PBEsol ΔSCF on r2SCAN+rVV10 geometries gives a surface Mo atom (bonded to 10 Mo, and to C of the adsorbate; level with the adsorbate-free surface's top heavy atom; one of 2 alike) beside intact adsorbed aniline on bare Mo(110) (coverage 0.89 per nm²) (remark: its lab check passed, but had no case like this) a core-level Mo 3d5/2 binding energy (from the Fermi level, calibrated to one measured line) of 227.69 eV and a core-level Mo 3d5/2 binding-energy shift (relative to the substrate's own line) of -0.21 eV.